crystal & case & functional & remark & energy relative to the start at s = 0.18 Å [meV per 4-atom cell] & energy relative to the start at s = 0.41 Å [meV per 4-atom cell] & energy relative to the start at s = 0.62 Å [meV per 4-atom cell] & energy relative to the start at s = 0.91 Å [meV per 4-atom cell] & energy relative to the start at s = 1.13 Å [meV per 4-atom cell] \\
\hline
single GeSe sheet adopting the SnS crystal structure & at +2% strain along the zigzag axis with the other axis held, uniform polarization reversal at fixed lattice, s is the path length over all atoms & r2SCAN+rVV10 & not checked against measurements & 54.6 & 268.1 & 373.0 & 258.0 & 210.2 \\